ordered Na2Al0.75In0.25Pb [P-6m2, hexagonal] by PBEsol -> density of states within about 0.4 eV of the Fermi level 0.448 states/eV per atom
W3SnSe6Te2 [P-6m2] by r2SCAN -> density of states within about 0.4 eV of the Fermi level 0.236 states/eV per atom
V2MoS6 [P42/mnm, tetragonal] by r2SCAN -> density of states within about 0.4 eV of the Fermi level 0.657 states/eV per atom
Ta2NbN3 [Imm2, orthorhombic], (001) plane strained biaxially by +2.4% by PBE -> density of states within about 0.4 eV of the Fermi level 0.136 states/eV per atom
ZrTaCu2 [P4mm, tetragonal] by LDA -> density of states within about 0.4 eV of the Fermi level 0.872 states/eV per atom
Ge2Pb9C [P3m1, trigonal] by PBEsol -> density of states within about 0.4 eV of the Fermi level 0.367 states/eV per atom
ZrWC [Pm, monoclinic] by r2SCAN+rVV10 -> density of states within about 0.4 eV of the Fermi level 0.429 states/eV per atom
ordered TaMoS2.5Se1.5 [Pm, monoclinic], (001) plane strained biaxially by +1% by PBE (remark: doubtful) -> density of states within about 0.4 eV of the Fermi level 0.448 states/eV per atom
NiCu7In4 [P-3m1, trigonal] by SCAN -> density of states within about 0.4 eV of the Fermi level 0.255 states/eV per atom
ordered Hf0.5Zr0.5Nb2N3 [C2/m, monoclinic] by revPBE -> density of states within about 0.4 eV of the Fermi level 0.346 states/eV per atom
Nb3CN2 [C2/m, monoclinic], +3.6% uniaxial deformation along [001], cell otherwise fixed by r2SCAN -> density of states within about 0.4 eV of the Fermi level 0.380 states/eV per atom, energy relative to the unstrained cell 21.05 meV/atom, uniaxial stress, positive in tension 16.17 GPa
Pb3CGe2 [Cm, monoclinic] by PBE -> density of states within about 0.4 eV of the Fermi level 0.233 states/eV per atom
CuCo5Se8 [F-43m, cubic] by PBEsol -> density of states within about 0.4 eV of the Fermi level 0.559 states/eV per atom
BaPb3 [R-3m, rhombohedral] by optB88-vdW -> density of states within about 0.4 eV of the Fermi level 0.523 states/eV per atom
Nb3WO8 [C2/m, monoclinic], +1.5% uniaxial deformation along [010], cell otherwise fixed by PBEsol (remark: doubtful: the average over energy may be far from the value at the Fermi level itself, and can even change the other way) -> density of states within about 0.4 eV of the Fermi level 0.468 states/eV per atom
In8N7Sb [Cm, monoclinic] by PBEsol+D3 -> density of states within about 0.4 eV of the Fermi level 0.090 states/eV per atom
Al3B5P8 [P3m1, trigonal], lattice parameters set to Al3B5As8 values by PBE+D3 -> density of states within about 0.4 eV of the Fermi level 0.291 states/eV per atom
Ga4Al4N7As [Pm, monoclinic], -0.8% [100] uniaxial strain by PBE+D3(BJ) -> density of states within about 0.4 eV of the Fermi level 0.052 states/eV per atom
NdGa3 [Pm-3m, cubic] by WC -> density of states within about 0.4 eV of the Fermi level 1.463 states/eV per atom, largest spin moment on one atom 3.189 μB
pyrite CuS2, -3% uniaxial deformation along [111], cell otherwise fixed by LDA -> density of states within about 0.4 eV of the Fermi level 0.490 states/eV per atom
Pb3PSb [P2, monoclinic], P2 site ordering by PBE -> density of states within about 0.4 eV of the Fermi level 0.368 states/eV per atom
LiVO2 [I41/amd, tetragonal], +1.2% [110] uniaxial strain by PBE -> density of states within about 0.4 eV of the Fermi level 0.517 states/eV per atom, largest spin moment on one atom 1.522 μB, energy relative to the unstrained cell 0.695 meV/atom, uniaxial stress, positive in tension 2.070 GPa
TaW2N3 [C2/m], at 7.5 GPa by r2SCAN+rVV10 -> density of states within about 0.4 eV of the Fermi level 0.488 states/eV per atom
PtAu [Fd-3m, cubic] by rSCAN -> density of states within about 0.4 eV of the Fermi level 0.572 states/eV per atom